Task: estimate the r²SCAN result for an yttrium dopant on a calcium site (16-fold site) in Ca2Pt5P2 (P4/mmm, no. 123) (site fraction 1/8).
Answer: density of states within about 0.4 eV of the Fermi level 0.289 states/eV per atom

Q: What does HSE12s give for a neutral Si vacancy (site 1 of 8) in Zr3Ti4NiSi8 (Pm) (32-atom cell)?
A: The density of states within about 0.4 eV of the Fermi level is 0.446 states/eV per atom.

Task: estimate the rMS-RPBEl result for Sc5As4S (Immm, no. 71).
Answer: density of states within about 0.4 eV of the Fermi level 0.211 states/eV per atom

Task: estimate the MS2 result for PtIn2 (Fm-3m).
Answer: density of states within about 0.4 eV of the Fermi level 0.380 states/eV per atom

Task: estimate the r²SCAN result for WNi7 (P-6m2) (remark: doubtful: the average over energy may be far from the value at the Fermi level itself, and can even change the other way).
Answer: density of states within about 0.4 eV of the Fermi level 1.221 states/eV per atom

Q: What does N12 give for HfTiSe4 (P2/m)?
A: The density of states within about 0.4 eV of the Fermi level is 0.303 states/eV per atom.

Q: What does HSE06 give for a neutral tin vacancy defect (site 5 of 5) in Sn5Ge9Si2 (Cm, no. 8) (48-site supercell)?
A: The density of states within about 0.4 eV of the Fermi level is 0.142 states/eV per atom.

Q: What does PBEsol give for a neutral Zn vacancy in La2RuZn3 (R-3m) (24-atom cell)?
A: The density of states within about 0.4 eV of the Fermi level is 0.790 states/eV per atom.

Q: What does HSE06 give for a nickel dopant on a cobalt site in RuCo2CuAl4 (C2/m, no. 12) (site fraction 1/8)?
A: The density of states within about 0.4 eV of the Fermi level is 0.172 states/eV per atom.

Task: estimate the r²SCAN result for a neutral oxygen vacancy defect (site 1 of 3) in Sr2CaNbO6 (P21/c, no. 14) (40-site supercell).
Answer: density of states within about 0.4 eV of the Fermi level 0.739 states/eV per atom

Q: What does HSE12s give for Sr6Y3CdAg5 (C2/m, no. 12) (two solute atoms far from each other)?
A: The density of states within about 0.4 eV of the Fermi level is 0.783 states/eV per atom.

Task: estimate the HSE06 result for a neutral indium-on-nickel antisite in Ni4CuIn (F-43m, no. 216) (24-site supercell) (remark: not the ground state; doubtful).
Answer: density of states within about 0.4 eV of the Fermi level 0.580 states/eV per atom

Task: estimate the HSE06 result for Cu substituting for Rh (site 1 of 4) in Mg2Rh9Zn (P4/mmm) (1 in 36).
Answer: density of states within about 0.4 eV of the Fermi level 0.650 states/eV per atom

Q: What does HSE06 give for neutral interstitial boron in B2 CaPd (32-site supercell)?
A: The density of states within about 0.4 eV of the Fermi level is 0.338 states/eV per atom.

Q: What does PBEsol give for CaScSb (P4/nmm)?
A: The density of states within about 0.4 eV of the Fermi level is 1.017 states/eV per atom.

Q: What does PBEsol give for N substituting for S (site 2 of 3) in Sc5GeS5 (C2/m) (1 in 20)?
A: The density of states within about 0.4 eV of the Fermi level is 0.193 states/eV per atom.

Task: estimate the r2SCAN+SOC result for a palladium dopant on a platinum site (site 2 of 2) in MgScPt4Si2 (Amm2, no. 38) (site fraction 1/12).
Answer: density of states within about 0.4 eV of the Fermi level 0.292 states/eV per atom

Q: What does PBEsol give for NiAu4Zn3 (P4/mmm)?
A: The density of states within about 0.4 eV of the Fermi level is 0.434 states/eV per atom.

Task: estimate the r2SCAN+D3(BJ) result for HfZrIr3W (R3m, no. 160).
Answer: density of states within about 0.4 eV of the Fermi level 0.711 states/eV per atom

Q: What does HISS give for Bi substituting for Se (site 1 of 4) in 6R-TaSe2 (R3m) (1 in 16) (remark: doubtful: the cells may differ in a second way, such as a distortion that only some of them made, so their differences needn't come from the stated change)?
A: The density of states within about 0.4 eV of the Fermi level is 0.397 states/eV per atom.

Q: What does MS1 give for MgHf4InN2 (P-6m2, no. 187)?
A: The density of states within about 0.4 eV of the Fermi level is 0.406 states/eV per atom.

Q: What does r2SCAN+SOC give for a niobium dopant on a vanadium site in V3W5 (Im-3m, no. 229) (site fraction 1/12)?
A: The density of states within about 0.4 eV of the Fermi level is 0.601 states/eV per atom.

Task: estimate the PBEsol result for a chromium dopant on an iron site in L21 MnFe2Si (site fraction 1/16) (remark: doubtful).
Answer: density of states within about 0.4 eV of the Fermi level 0.760 states/eV per atom, spin polarisation near the Fermi level 80.55 %, net spin moment of the cell 22.01 μB and largest spin moment on one atom 2.405 μB

Q: What does WC give for a tin dopant on an aluminum site in Rh4Al (I4/m, no. 87) (25% Sn-doped)?
A: The density of states within about 0.4 eV of the Fermi level is 0.996 states/eV per atom.

Task: estimate the HSE06 result for a neutral nitrogen vacancy defect in HfZrSnN (P-6m2, no. 187) (32-site supercell).
Answer: density of states within about 0.4 eV of the Fermi level 0.360 states/eV per atom

Q: What does PBEsol give for an arsenic dopant on a germanium site in V6AlGe (Pm-3, no. 200) (site fraction 1/4)?
A: The density of states within about 0.4 eV of the Fermi level is 1.336 states/eV per atom, the spin polarisation near the Fermi level is -3.27 %, the net spin moment of the cell is 2.528 μB and the largest spin moment on one atom is 0.084 μB.

Q: What does HSEsol give for Pt2GeSi2 (P-1, no. 2)?
A: The density of states within about 0.4 eV of the Fermi level is 0.252 states/eV per atom.

Task: estimate the PBEsol result for Sc8RuCu2 (P-1, no. 2).
Answer: density of states within about 0.4 eV of the Fermi level 0.842 states/eV per atom

Task: estimate the r2SCAN+SOC result for a palladium dopant on a ruthenium site in Ru2Al3 (I4/mmm, no. 139) (site fraction 1/18).
Answer: density of states within about 0.4 eV of the Fermi level 0.257 states/eV per atom

Q: What does r2SCAN+SOC give for Nb4RhPt3 (P4/mmm, no. 123)?
A: The density of states within about 0.4 eV of the Fermi level is 0.664 states/eV per atom.

Q: What does HISS give for Ca substituting for Nb in NbIr (P4/mmm) (1 in 16)?
A: The density of states within about 0.4 eV of the Fermi level is 0.651 states/eV per atom.

Q: What does BEEF-vdW give for an iron dopant on a cobalt site in W2IrCo (P4/mmm, no. 123) (site fraction 1/8)?
A: The density of states within about 0.4 eV of the Fermi level is 0.644 states/eV per atom.